Simulation summary

We ran an independent-particle absorption spectrum (r2SCAN+rVV10, shifted to HSE06's gap) on Br12CdY4 (space group No. 12) and found that its Δn at 589 nm is 0.157, its optical constant n at 589 nm is 1.98 and its calculated absorption onset relative to the band gap is 0.50 eV.
When Bi3Br2O4Tl (space group No. 38) is calculated with DFT-r2SCAN, the static relative permittivity is 27.2.
When LiMg2N (space group No. 194) is calculated with DFT-PBE, the formation enthalpy is -0.38 eV per atom.
When Bi2GaO8Re (space group No. 6) is calculated with DFT-r2SCAN, the total magnetic moment per atom is 0.00 μ_B/atom.